According to LAK on r2SCAN geometries, an O atom (bonded to 3 In and 1 Zn; 3.60 Å from the defect) at interstitial H (charge -1; as a hydroxyl; nearest metals Zn at 2.5 Å, Zn at 2.6 Å, In at 2.7 Å, In at 2.8 Å and In at 2.9 Å) in In-Zn-O in the amorphous phase (In:Zn at. ratio 2:1) (remark: such values missed their lab check; a learned potential made the glass; metals trap two of the electrons, and in HSE06 such forms are almost never as stable as charge +1; includes a lasting rearrangement of the glass) has a ¹⁷O QCC (C_Q) of 2.24 MHz. According to HSE06 on r2SCAN geometries, an O atom (bonded to 2 In and 2 Ga at 1.85 to 2.46 Å) in In-Ga-O in the amorphous phase (In:Ga at. ratio 1:2) (defect-free, quenched sample 7) (remark: such values missed their lab check; a learned potential made the glass) has a ¹⁷O QCC (C_Q) of -3.48 MHz. According to LAK on r2SCAN geometries, an O atom (bonded to 1 In and 2 Ga; 3.49 Å from the defect) at interstitial H (charge -1; as H on metal; nearest metals Zn at 1.8 Å, In at 1.8 Å, In at 2.7 Å, Zn at 3.3 Å and Zn at 3.3 Å) in amorphous indium gallium zinc oxide with an atomic ratio of In:Ga:Zn = 3:2:1 (remark: such values missed their lab check; a learned potential made the glass; usually not the lowest form at this charge) has a ¹⁷O QCC (C_Q) of 5.17 MHz. According to LAK on r2SCAN geometries, an O atom (bonded to 1 In and 3 Ga; 2.92 Å from the defect) at an O vacancy holding one H (charge +1; as H on metal; the missing O was bonded to 3 Ga; nearest metals Ga at 2.0 Å, Ga at 2.1 Å, Ga at 2.2 Å, In at 3.5 Å and In at 3.7 Å) in In-Ga-O in the amorphous phase (In:Ga at. ratio 1:5) (remark: such values missed their lab check; a learned potential made the glass; the sign means little, as η is near 1) has a ¹⁷O QCC (C_Q) of -2.48 MHz.